- isolated neutral He–Pb atom pair, most stable electronic state found, E = 0 for the dissociated atoms: scalar-relativistic Hartree-Fock (remark: not checked against measurements) V(r = 0.35 Å) 765.2 eV, V(r = 0.4 Å) 543.1 eV, V(r = 0.45 Å) 394.0 eV, V(r = 0.5 Å) 292.1 eV
- isolated neutral Na–Cr atom pair, most stable electronic state found, E = 0 for the dissociated atoms: scalar-relativistic MP2 (remark: not checked against measurements) V(r = 1.6 Å) 5.166 eV, V(r = 1.8 Å) 2.509 eV
- isolated neutral Mg–I atom pair, most stable electronic state found, E = 0 for the dissociated atoms: scalar-relativistic MP2 (remark: not checked against measurements) V(r = 1.1 Å) 74.63 eV, V(r = 1.2 Å) 51.38 eV, V(r = 1.3 Å) 35.93 eV, V(r = 1.4 Å) 25.09 eV, V(r = 1.5 Å) 17.19 eV, V(r = 1.6 Å) 11.35 eV
- isolated neutral Si–Rh atom pair, most stable electronic state found, E = 0 for the dissociated atoms: scalar-relativistic r²SCAN (remark: not checked against measurements) V(r = 0.5 Å) 1177.5 eV, V(r = 0.6 Å) 672.0 eV, V(r = 0.7 Å) 407.0 eV, V(r = 0.8 Å) 253.8 eV, V(r = 0.9 Å) 158.1 eV, V(r = 1 Å) 96.28 eV
- isolated neutral Ca–Sr atom pair, most stable electronic state found, E = 0 for the dissociated atoms: scalar-relativistic LDA (remark: not checked against measurements) V(r = 3.25 Å) 0.329 eV, V(r = 3.5 Å) -0.025 eV, V(r = 3.75 Å) -0.207 eV, V(r = 4 Å) -0.283 eV
- isolated neutral Tc–W atom pair, most stable electronic state found, E = 0 for the dissociated atoms: scalar-relativistic ωB97M-V (remark: not checked against measurements) V(r = 0.35 Å) 10604.0 eV, V(r = 0.4 Å) 7258.1 eV, V(r = 0.45 Å) 5061.4 eV, V(r = 0.5 Å) 3557.8 eV, V(r = 0.6 Å) 1886.8 eV, V(r = 0.7 Å) 1074.3 eV
- isolated neutral O–Cd atom pair, most stable electronic state found, E = 0 for the dissociated atoms: scalar-relativistic MP2 (remark: not checked against measurements) V(r = 1.1 Å) 33.08 eV, V(r = 1.2 Å) 19.37 eV, V(r = 1.3 Å) 10.63 eV, V(r = 1.4 Å) 5.184 eV, V(r = 1.5 Å) 1.929 eV, V(r = 1.6 Å) 0.073 eV
- an isolated pair of neutral S and Hf atoms, lowest electronic state found, relative to the separate atoms: scalar-relativistic LDA (remark: not checked against measurements; lacks spin-orbit coupling, which matters here) V(r = 1.5 Å) 7.567 eV, V(r = 1.6 Å) 1.632 eV, V(r = 1.8 Å) -4.841 eV, V(r = 2 Å) -7.171 eV
- isolated neutral Rh–Au atom pair, most stable electronic state found, E = 0 for the dissociated atoms: scalar-relativistic LDA (remark: not checked against measurements) V(r = 0.4 Å) 7962.8 eV, V(r = 0.45 Å) 5530.3 eV, V(r = 0.5 Å) 3945.3 eV, V(r = 0.6 Å) 2159.9 eV, V(r = 0.7 Å) 1241.6 eV, V(r = 0.8 Å) 724.1 eV
- isolated neutral S–Os atom pair, most stable electronic state found, E = 0 for the dissociated atoms: scalar-relativistic Hartree-Fock (remark: not checked against measurements) V(r = 0.3 Å) 7136.8 eV, V(r = 0.35 Å) 4782.1 eV, V(r = 0.4 Å) 3315.0 eV, V(r = 0.45 Å) 2341.3 eV, V(r = 0.5 Å) 1684.1 eV, V(r = 0.6 Å) 930.0 eV
- an isolated pair of neutral S and Y atoms, lowest electronic state found, relative to the separate atoms: scalar-relativistic MP2 (remark: not checked against measurements) V(r = 0.2 Å) 11399.8 eV, V(r = 0.25 Å) 6980.5 eV, V(r = 0.3 Å) 4556.4 eV, V(r = 0.35 Å) 3152.3 eV, V(r = 0.4 Å) 2279.9 eV, V(r = 0.45 Å) 1657.3 eV
- isolated neutral Ti–Sr atom pair, most stable electronic state found, E = 0 for the dissociated atoms: scalar-relativistic CCSD(T) (remark: not checked against measurements) V(r = 1.5 Å) 18.17 eV, V(r = 1.6 Å) 12.53 eV, V(r = 1.8 Å) 6.273 eV, V(r = 2 Å) 3.373 eV, V(r = 2.6 Å) 0.986 eV
- isolated neutral Be–La atom pair, most stable electronic state found, E = 0 for the dissociated atoms: scalar-relativistic CCSD(T) (remark: not checked against measurements) V(r = 0.4 Å) 906.3 eV, V(r = 0.45 Å) 675.1 eV, V(r = 0.6 Å) 299.6 eV, V(r = 0.7 Å) 183.8 eV, V(r = 0.8 Å) 118.9 eV, V(r = 0.9 Å) 80.02 eV
- isolated neutral As–Cs atom pair, most stable electronic state found, E = 0 for the dissociated atoms: scalar-relativistic r²SCAN (remark: not checked against measurements) V(r = 0.7 Å) 881.7 eV, V(r = 0.8 Å) 536.0 eV, V(r = 0.9 Å) 334.2 eV, V(r = 1 Å) 217.0 eV, V(r = 1.1 Å) 145.6 eV, V(r = 1.2 Å) 99.44 eV
- isolated neutral N–Pd atom pair, most stable electronic state found, E = 0 for the dissociated atoms: scalar-relativistic PBE0 (remark: not checked against measurements) V(r = 0.45 Å) 888.0 eV, V(r = 0.5 Å) 660.1 eV, V(r = 0.6 Å) 362.4 eV, V(r = 0.7 Å) 197.8 eV, V(r = 0.8 Å) 110.1 eV, V(r = 0.9 Å) 62.63 eV
- isolated neutral C–Cd atom pair, most stable electronic state found, E = 0 for the dissociated atoms: scalar-relativistic r²SCAN (remark: not checked against measurements) V(r = 1.6 Å) 1.724 eV, V(r = 1.8 Å) -0.375 eV, V(r = 2 Å) -1.102 eV